rigid-ion Morse (force field) run on strontium calcium oxide (Sr₅CaO₆) in C2/m finished: lowest zone-center optical phonon frequency (negative if imaginary) = 118.1 cm⁻¹
r²SCAN run on KBa2SbO5 in Immm, on the lattice of KBa2BiO5 finished: lowest zone-center optical phonon frequency (negative if imaginary) = -32.89 cm⁻¹, ε∞ (isotropic average) = 3.524, long-wavelength index of refraction (isotropic average) = 1.877
PBEsol run on Pt10SiGe in P-1 finished: lowest zone-center optical phonon frequency (negative if imaginary) = 21.09 cm⁻¹
HSE06 run on NbRuZn₂ intermetallic in P4/mmm finished: lowest zone-center optical phonon frequency (negative if imaginary) = 104.7 cm⁻¹
PET-OMAD-S (machine-learned potential) run on In₅GaAs₂Sb₄ in C2, +4.5% biaxial (001) strain at constant perpendicular cell length finished: lowest zone-center optical phonon frequency (negative if imaginary) = 45.40 cm⁻¹
PET-MAD-S 1.6 (machine-learned potential) run on cubic tin(IV) oxide in Pa3̄, [110]–[001] shear strain: +0.75% finished: lowest zone-center optical phonon frequency (negative if imaginary) = 107.4 cm⁻¹
r²SCAN run on CsCl-type ruthenium monosilicide, [110]–[001] shear strain: +1.12% finished: lowest zone-center optical phonon frequency (negative if imaginary) = 222.4 cm⁻¹
r²SCAN run on scandium silver sulfide (ScAgS₂) in P3m1 finished: lowest zone-center optical phonon frequency (negative if imaginary) = 46.26 cm⁻¹, ε∞ (isotropic average) = 7.340, long-wavelength index of refraction (isotropic average) = 2.709, extraordinary minus ordinary refractive index = 0.073
PBEsol run on ordered CdSnS₁.₅Se₀.₅ in Cm, using the Pb₂Sn₂S₃Se cell parameters finished: lowest zone-center optical phonon frequency (negative if imaginary) = 18.96 cm⁻¹
PBEsol run on ordered BeS₀.₅Se₀.₅ in I4̄2d, ε_[100] = -0.8%, uniaxial finished: lowest zone-center optical phonon frequency (negative if imaginary) = 156.2 cm⁻¹, directionally averaged lattice thermal conductivity κL at 300 K = 58.63 W/mK, lattice contribution to the thermal conductivity normal to the c axis at 300 K = 57.36 W/mK, κL,c(300 K) = 61.16 W/mK, average lattice thermal conductivity of the isotopically pure crystal at 300 K = 75.52 W/mK
HSE03 run on molybdenum monophosphide in P6̄m2 finished: lowest zone-center optical phonon frequency (negative if imaginary) = 416.4 cm⁻¹
r²SCAN+D3(BJ) run on KGeO6I in P312, -1.2% uniaxial strain along [1-100] finished: lowest zone-center optical phonon frequency (negative if imaginary) = 114.5 cm⁻¹, ε∞ (isotropic average) = 2.908, long-wavelength index of refraction (isotropic average) = 1.705
SevenNet-0 (machine-learned potential) run on Hf₂Ti₂CN₃ in P3̄m1 finished: lowest zone-center optical phonon frequency (negative if imaginary) = 97.49 cm⁻¹
PBEsol run on K₂TlAsBr₆ in R3, using the K₂TlAsCl₆ cell parameters finished: lowest zone-center optical phonon frequency (negative if imaginary) = 35.83 cm⁻¹
PBEsol run on TaW₆ intermetallic in R3̄m finished: lowest zone-center optical phonon frequency (negative if imaginary) = 139.2 cm⁻¹, phonon-limited basal-plane resistivity at 300 K = 4.576 μΩ·cm, e-ph resistivity at 300 K (I ∥ c) = 4.388 μΩ·cm, EPC constant λ = 0.193, 300 K electron mean free path = 23.72 nm
HSE06 run on sodium cadmium iridium hydride (NaCdIrH₆) in F4̄3m, at 2.5 GPa finished: lowest zone-center optical phonon frequency (negative if imaginary) = 79.02 cm⁻¹
HSE06 run on Ti₂Pt₃ intermetallic in C2/m finished: lowest zone-center optical phonon frequency (negative if imaginary) = 86.52 cm⁻¹
PBEsol run on Sc8Zr2ZnHg in I4/mmm finished: lowest zone-center optical phonon frequency (negative if imaginary) = 60.42 cm⁻¹
HSE06 run on Ba₂RuRhPb₂ intermetallic in P4̄m2 finished: lowest zone-center optical phonon frequency (negative if imaginary) = 56.83 cm⁻¹
PET-OMAD-S (machine-learned potential) run on HfZrTa2Ge2 in I4mm finished: lowest zone-center optical phonon frequency (negative if imaginary) = 92.54 cm⁻¹
PBEsol run on IrNiCu in P3m1 finished: lowest zone-center optical phonon frequency (negative if imaginary) = 105.6 cm⁻¹
PBEsol run on orthorhombic SrCuO₂, [010]–[001] shear strain: +2.4% finished: lowest zone-center optical phonon frequency (negative if imaginary) = 83.04 cm⁻¹
HISS run on Ni₃Pd intermetallic in Pm3̄m, using the Ni₃Fe cell parameters finished: lowest zone-center optical phonon frequency (negative if imaginary) = 193.7 cm⁻¹
PBEsol run on wurtzite boron monoarsenide in P6₃mc, at 4 GPa finished: lowest zone-center optical phonon frequency (negative if imaginary) = 129.0 cm⁻¹, ε∞ (isotropic average) = 9.627, directionally averaged lattice thermal conductivity κL at 300 K = 959.8 W/mK, lattice contribution to the thermal conductivity normal to the c axis at 300 K = 1019 W/mK, κL,c(300 K) = 841.1 W/mK, average lattice thermal conductivity of the isotopically pure crystal at 300 K = 1087 W/mK [lab value: BAs (zincblende, F-43m): thermal conductivity 1000 W/(m K) (single crystal, grown by CVT with NH4I); BAs (zincblende, F-43m) at ambient pressure: thermal conductivity 1300 W/(m K) (single crystal, 298 K, nearly defect-free), thermal conductivity 1200 W/(m K) (single crystal, two-step CVT growth)]
PET-OMat-S (machine-learned potential) run on Mo3WN2 in Pmm2, +1% uniaxial strain along [001] finished: lowest zone-center optical phonon frequency (negative if imaginary) = 120.4 cm⁻¹
r²SCAN run on CsLaS₂O₈ in P3̄m1 finished: lowest zone-center optical phonon frequency (negative if imaginary) = -45.87 cm⁻¹, ε∞ (isotropic average) = 2.333, long-wavelength index of refraction (isotropic average) = 1.527, extraordinary minus ordinary refractive index = -0.020
PBEsol run on Li₄CaBi₂ intermetallic in R3̄m finished: lowest zone-center optical phonon frequency (negative if imaginary) = 50.05 cm⁻¹
MACE-MPA-0 (machine-learned potential) run on AuPt₂Zn intermetallic in I4̄m2 finished: lowest zone-center optical phonon frequency (negative if imaginary) = 70.72 cm⁻¹
HSE06 run on TiAl3-type Pd3In in I4/mmm, +2.25% uniaxial strain along [110] finished: lowest zone-center optical phonon frequency (negative if imaginary) = 132.5 cm⁻¹
SevenNet-l3i5 (machine-learned potential) run on ZrIrRhNi intermetallic in Pmmm finished: lowest zone-center optical phonon frequency (negative if imaginary) = 112.7 cm⁻¹
MACE-MPA-0+D3(BJ) (machine-learned potential) run on ScTiNO₂ in I2₁2₁2₁ finished: lowest zone-center optical phonon frequency (negative if imaginary) = -130.1 cm⁻¹
HSE06 run on ScNb₂Al₄ intermetallic in I4/mmm finished: lowest zone-center optical phonon frequency (negative if imaginary) = 139.1 cm⁻¹